freestanding (001)-oriented HfO2 thin film 8 cation layers thick, cut from the ferroelectric orthorhombic Pca2_1 phase, polar axis c, with 1 × (F⁻ added on the positive face and O replaced by F on the negative face) per 26 Å² cell by r²SCAN+rVV10 (remark: not checked against measurements) → average nearest-neighbour bond length in cation plane 7 starting from the polarisation's positive face 2.133 angstrom, average nearest-neighbour bond length in cation plane 8 starting from the polarisation's positive face 2.086 angstrom
freestanding (011)-oriented Hf0.5Zr0.5O2 thin film 8 cation layers thick, cut from the ferroelectric orthorhombic Pca2_1 phase, polar axis c, Hf and Zr in alternate planes, with 3 × (O replaced by NH) on each face per 37 Å² cell by r²SCAN+rVV10 (remark: not checked against measurements; it may have no barrier to the lower form; only metastable) → average nearest-neighbour bond length in cation plane 7 starting from the polarisation's positive face 2.175 angstrom, average nearest-neighbour bond length in cation plane 8 starting from the polarisation's positive face 2.132 angstrom